r²SCAN+rVV10 predicts that an inhibitor layer of bis(dimethylamino)dimethylsilane (bound by SiMe2(NMe2)2 + H* → SiC4H12N* + C2H7N) on OH-terminated wz-CoO(0001), 5.7 bridge-bonded OH per nm², a model for cobalt's native oxide (1.40 nm² slab cell, inhibitor loading 0.7 molecules/nm²) (remark: this form may be reached only by further steps) has a mean interatomic distance of the Si-O bonds to the surface of 1.63 Å, a mean Bader charge summed over the atoms of a molecule's largest adsorbed fragment of 0.84 e and an inhibitor-induced change in the dipole moment of the cell, relative to the uninhibited surface, positive if its positive end points away from the surface of 0.23 e Å.